Computed values

r2SCAN on HSE06 geometries run on cassiterite (SnO2), Zn incorporated on the Sn sublattice, charge +1, spin 3/2, about Cs symmetry, nucleus: Sn with 6 O at 2.06 to 2.09 Å, 4.24 Å from the atom with the most spin, mean of 2 alike (remark: a lower, rearranged state exists; the isotropic part lacks core polarization) finished: a_iso(¹¹⁹Sn) = 13.5 MHz, anisotropic ¹¹⁹Sn hyperfine coupling constant b (A∥ = a + 2b) = -0.44 MHz
r2SCAN on HSE06 geometries run on β-Ga2O3, Sn–Li complex (Sn_Ga–Li_Ga), charge 0, spin 1/2, on the Ga site with 6 O at a mean 2.00 Å and the Ga site with 6 O at a mean 2.00 Å, about C1 symmetry, nucleus: Sn with 6 O at 1.96 to 2.14 Å, part of the defect, 4.79 Å from the atom with the most spin (remark: the isotropic part lacks core polarization) finished: a_iso(¹¹⁹Sn) = 4.13 MHz, anisotropic ¹¹⁹Sn hyperfine coupling constant b (A∥ = a + 2b) = -0.24 MHz
PBEsol on HSE06 geometries run on baddeleyite-type HfO2, Sn–C complex (Sn_Hf–C_O), charge -1, spin 1/2, on the O site with 4 Hf at a mean 2.20 Å, about C1 symmetry, nucleus: Sn with 5 O at 2.05 to 2.34 Å and 1 C at 2.06 Å, part of the defect, 2.06 Å from the atom with the most spin (remark: this charge is never the stable one; the isotropic part lacks core polarization) finished: a_iso(¹¹⁹Sn) = 621 MHz, anisotropic ¹¹⁹Sn hyperfine coupling constant b (A∥ = a + 2b) = -7.12 MHz